First-principles data

SnNbScC (space group P-6m2) was studied in r2SCAN meta-GGA, where its mean Bader basin volume (Sc) equals 10.6 Å³, its mean Bader basin volume (Nb) equals 14.3 Å³, its mean Bader basin volume (Sn) equals 27.3 Å³ and its mean Bader basin volume (C) equals 14.2 Å³.

Within r2SCAN meta-GGA, GaRuMnW (space group F-43m) is found to have a mean Bader basin volume (W) of 14.5 Å³, a mean Bader basin volume (Mn) of 11.3 Å³, a mean Bader basin volume (Ru) of 16.2 Å³ and a mean Bader basin volume (Ga) of 11.5 Å³.